{"formula": "ZnIn2", "sg": "I4/mcm", "xc": "GGA-PBEsol", "intrinsic resistivity at 300 K [μΩ·cm]": 9.8}
{"formula": "TiReSeTe3", "sg": "P3m1", "case": "constrained to the TiZrSeTe3 lattice", "xc": "r2SCAN+rVV10", "avg. NN distance rNN [Å]": 2.727, "average Re-site bond length (6 nearest neighbors) [Å]": 2.671}
{"formula": "TiWAl", "sg": "P63/mmc", "xc": "HSE", "lowest zone-center optical phonon frequency (negative if imaginary) [1/cm]": 29.52}
{"formula": "CaCdSn", "sg": "P63mc", "case": "constrained to the SrCdSn lattice", "xc": "r²SCAN", "lowest zone-center optical phonon frequency (negative if imaginary) [1/cm]": 62.55}
{"formula": "BaGaAlSe4", "sg": "P4/nbm", "xc": "r2SCAN+rVV10", "formation enthalpy [eV atom⁻¹]": -1.39}
{"formula": "CuIn2AsSe2", "sg": "I-4m2", "case": "(001) biaxial strain, ε = +3%", "xc": "PBEsol+SOC", "lowest zone-center optical phonon frequency (negative if imaginary) [1/cm]": 43.20}
{"formula": "Pb2Si3C4Ge", "sg": "I-4m2", "case": "constrained to the Sn2Si3C4Ge lattice", "xc": "TM", "density of states within about 0.2 eV of the Fermi energy [states/eV per atom]": 0.151}
{"formula": "K2PbCl6", "sg": "P-3m1", "xc": "GGA-PBEsol", "lowest zone-center optical phonon frequency (negative if imaginary) [1/cm]": -51.26}